DFT results

FNaNbO$_6$TiY (P4$_1$22, tetragonal); hybrid DFT (HSE06); theoretical energy band gap: 4.5 eV
AgI (silver iodide) (Fm-3m, cubic); r²SCAN+rVV10; modulus of rigidity: 13 GPa; Young's modulus of elasticity: 36 GPa [expt.: AgI (wurtzite, P63mc): shear modulus 4.39 GPa (298 K, Hill average of measured single-crystal constants, ultrasonic pulse); AgI (β, P63mc): Young's modulus 12 GPa]
BeSiSr (P6$_3$/mmc, hexagonal); DFT (r2SCAN); K$_0$: 59 GPa
O$_{10}$SnTi$_4$ (P-1, triclinic); hybrid DFT (HSE06); theoretical energy band gap: 3.5 eV